Simulation summary

Within r2SCAN, L12 Pd3Sn (-1.5% biaxial strain in the (111) plane) is found to have an optical reflectance for 589 nm light of 68.52 %, a RI at 589 nm of 3.197, an extinction coefficient κ (λ = 589 nm) of 4.796, a RI at 193 nm of 1.507 and an extinction coefficient κ (λ = 193 nm) of 1.704.